First-principles data

Within r2SCAN, Be₇SiN₆ in #134 is found to have a volume of 7.1 Å³ per atom.